Simulation summary

- BGaP2 (R3m, rhombohedral): PBEsol on HSE06 bands + spin-orbit coupling hole mobility at 300 K (in the basal plane) 826.1 cm²/(V s), hole mobility at 300 K (along the stress) 826.1 cm²/(V s), hole mobility at 300 K (across the stress, on average) 556.3 cm²/(V s)